First-principles data

Compound & System & Method & Remark & Cation layer 1 effective coordination number (layers numbered from the surface, mean of top and bottom) & Cation layer 2 effective coordination number (layers numbered from the surface, mean of top and bottom) & Cation layer 3 effective coordination number (layers numbered from the surface, mean of top and bottom) \\
\hline
free-standing (001) slab of tetragonal (P42/nmc) ZrO$_{2}$ with 6 cation layers & indexed on a 3.6 × 3.6 × 5.2 Å cell, with 2 × (O added as a peroxide) on each face per 26 Å² cell & r2SCAN+rVV10 & not checked against measurements & 7.4 & 6.7 & 6.7 \\
m-HfO$_{2}$ ($\bar{1}$01) slab in vacuum (P21/c, 6 cation layers) & bare & r2SCAN+rVV10 & not checked against measurements & 4.8 & 6.8 & 7.05 \\